Computed values

With LC-ωPBE-D3(BJ)/SMD//B3LYP-D4, we obtain for the aqueous cleavage of the Si-O bond of Si(OH)2F-OSi(OH)3 (a cluster model of SiO2) by water (helped by acetic acid) (3 further explicit waters, etchant at 1 mol/L, an alternative to the lowest path found, associative path) (remark: this method missed its lab check) a Gibbs energy barrier at 25 °C (largest rise from the reactants or any minimum reached first) of 59.3 kJ/mol.
With ωB97M-V/C-PCM//B3LYP-D4, we obtain for the aqueous cleavage of the Si-O bond of Si(CH3)3-OSi(CH3)2(OSi(CH3)3) by acid hydrolysis with H3O⁺ (explicit solvation by 3 extra waters, 1 molar etchant, direct channel, not via an adduct) (remark: this method missed its lab check; probably too high, as the hydronium must stay beside the bond) a Gibbs energy barrier at 25 °C (largest rise from the reactants or any minimum reached first) of 86.1 kJ/mol and a log10 of the Eyring rate per bond in s⁻¹ (25 °C, 1 mol/L of etchant) of -2.3.
Calculations on the aqueous cleavage of the V-O bond of VO(OH)2-OVO(OH)2 (a cluster model of V2O5) by HF2⁻ (3 further explicit waters, etchant at 1 mol/L, an alternative to the lowest path found, a path on which the metal first binds the new group) with LC-ωPBE-D3(BJ)/SMD//B3LYP-D4 (remark: this method missed its lab check; the metal has fewer neighbors than in many solids, so may react far more easily than its film; the metal may hold too few waters; ωB97M-V's barriers on metals are below measured ones; forms with a further bridge, which can be much lower, were left out) yield a Gibbs energy barrier at 25 °C (largest rise from the reactants or any minimum reached first) of 47.8 kJ/mol.
With ωB97M-V/SMD//B3LYP-D4, we obtain for the aqueous cleavage of the Hf-N bond of Hf(NH2)3-NHHf(NH2)3 (a cluster model of a nitrogen-rich nitride of Hf) by F⁻ (3 further explicit waters, etchant at 1 mol/L, a path on which the metal first binds the new group) (remark: this method missed its lab check; the metal has fewer neighbors than in many solids, so may react far more easily than its film; the metal may hold too few waters; ωB97M-V's barriers on metals are below measured ones; forms with a further bridge, which can be much lower, were left out) a Gibbs energy barrier at 25 °C (largest rise from the reactants or any minimum reached first) of 35.1 kJ/mol and a log10 of the Eyring rate per bond in s⁻¹ (25 °C, 1 mol/L of etchant) of 6.6.
With r2SCAN-D4/SMD//B3LYP-D4, we obtain for the neutral aqueous hydrolysis of Si(OH)2F-H at the Si–H bond (alternative associative route rather than the lowest found, in neat water with 3 additional explicit waters) (remark: this method missed its lab check) a Gibbs energy barrier at 25 °C (largest rise from the reactants or any minimum reached first) of 68.9 kJ/mol.
With PBE0-D3(BJ)/SMD//B3LYP-D4, we obtain for the aqueous cleavage of the Si-N bond of Si(NH2)2(OH)-NHSiH3 (a cluster model of silicon nitride) by HF2⁻ (3 further explicit waters, etchant at 1 mol/L, associative path) (remark: this method missed its lab check; probably overstates the barrier, as another protonated group would leave first; ωB97M-V's Si-N barriers are far below those from measured etch rates) a Gibbs energy barrier at 25 °C (largest rise from the reactants or any minimum reached first) of 74.7 kJ/mol and a log10 of the Eyring rate per bond in s⁻¹ (25 °C, 1 mol/L of etchant) of -0.3.
Calculations on the aqueous cleavage of the Si-O bond of SiF3-OPO(OH)2 (a cluster model of phosphosilicate glass) by HF2⁻ (3 further explicit waters, etchant at 1 mol/L, associative path) with ωB97M-V/SMD//B3LYP-D4 (remark: this method missed its lab check) yield a Gibbs energy barrier at 25 °C (largest rise from the reactants or any minimum reached first) of 30.7 kJ/mol and a log10 of the Eyring rate per bond in s⁻¹ (25 °C, 1 mol/L of etchant) of 7.4.
With r2SCAN-D4/SMD//B3LYP-D4, we obtain for Si-N cleavage by F⁻(aq) + NH4⁺(aq) in Si(NH2)3-NH2 (SiN cluster model) (3 extra explicit H2O, [preassociated etchant] = 1 M, associative alternative to the lowest-energy path found) (remark: this method missed its lab check; ωB97M-V's Si-N barriers are far below those from measured etch rates) a Gibbs energy barrier at 25 °C (largest rise from the reactants or any minimum reached first) of 39.8 kJ/mol.
With ωB97M-V/SMD//B3LYP-D4, we obtain for HCl-mediated Ga–N bond scission in the GaN model cluster Ga(OH)2(H2O)-NH2 in water (via initial addition of the incoming ligand to the metal, 1 M etchant as a preformed complex, 3 added explicit waters) (remark: this method missed its lab check; the metal has fewer neighbors than in many solids, so may react far more easily than its film; the metal may hold too few waters; ωB97M-V's barriers on metals are below measured ones) a Gibbs energy barrier at 25 °C (largest rise from the reactants or any minimum reached first) of 39.4 kJ/mol and a log10 of the Eyring rate per bond in s⁻¹ (25 °C, 1 mol/L of preassociated etchant) of 5.9.
Calculations on the aqueous cleavage of the Si-H bond of Si(SiH3)(CH3)(OH)-H (a cluster model of silicon with carbon) by F⁻ (associative attack at 1 molar etchant, with 3 more water molecules included explicitly) with ωB97M-V/SMD//B3LYP-D4 (remark: this method missed its lab check) yield a Gibbs energy barrier at 25 °C (largest rise from the reactants or any minimum reached first) of 82.7 kJ/mol, a log10 of the Eyring rate per bond in s⁻¹ (25 °C, 1 mol/L of etchant) of -1.7 and a log10 of the second-order Eyring rate constant per bond in L mol⁻¹ s⁻¹ (25 °C, dilute limit) of -1.7.
Calculations on the aqueous cleavage of the In-O bond of In(OH)2(H2O)-OZn(OH)(H2O)2 (a cluster model of an oxide of In, Ga, Zn or Sn, such as IGZO or ITO) by HF2⁻ (3 further explicit waters, etchant at 1 mol/L, a path on which the metal first binds the new group) with PBE0-D3(BJ)/SMD//B3LYP-D4 (remark: this method missed its lab check; the metal has fewer neighbors than in many solids, so may react far more easily than its film; the metal may hold too few waters; ωB97M-V's barriers on metals are below measured ones; forms with a further bridge, which can be much lower, were left out) yield a Gibbs energy barrier at 25 °C (largest rise from the reactants or any minimum reached first) of 26.3 kJ/mol and a log10 of the Eyring rate per bond in s⁻¹ (25 °C, 1 mol/L of etchant) of 8.2.
Calculations on the reaction of Sn(OH)2F–OSn(OH)3 (model compound for SnO2) with HF and the H3O⁺ ion that cleaves the Sn–O linkage in water (via initial addition of the incoming ligand to the metal, 1 M etchant as a preformed complex, 3 added explicit waters) with PBE0-D3(BJ)/SMD//B3LYP-D4 (remark: this method missed its lab check; the metal has fewer neighbors than in many solids, so may react far more easily than its film; the metal may hold too few waters; ωB97M-V's barriers on metals are below measured ones; forms with a further bridge, which can be much lower, were left out) yield a Gibbs energy barrier at 25 °C (largest rise from the reactants or any minimum reached first) of 60.7 kJ/mol and a log10 of the Eyring rate per bond in s⁻¹ (25 °C, 1 mol/L of preassociated etchant) of 2.2.